First-principles data

We ran HSE12s on the (11-20) surface of SrAuAg2 in R3m (9.3 Å film) and found that its calculated VBM–CBM gap is 0.00 eV.

When a (110)-oriented Rb3CoH6 surface in Fm-3m (6.0 Å film) is calculated with HISS+SOC, the calculated VBM–CBM gap is 3.42 eV.